First-principles data

[DFT (r2SCAN)] CsCl-type TiCo: theoretical VBM–CBM gap = 0.00 eV [measured: band gap 0 eV (a metal, no gap)]